According to r2SCAN, La2Ru4IrB4 in Fmmm has a g(EF) of 0.59 per eV per atom.
At the r2SCAN+rVV10 level, K3AgPu2Se6 in C2/m shows a largest sphere-integrated spin magnetisation of 4.20 μB.
At the r2SCAN level, Zr6Fe5Co in Immm shows a g(EF) of 0.45 per eV per atom.
According to r2SCAN, SrPd2Ge in P63/mmc has an average QTAIM charge of Sr of 1.42 e, an average QTAIM charge of Pd of -0.67 e and an average QTAIM charge of Ge of -0.08 e.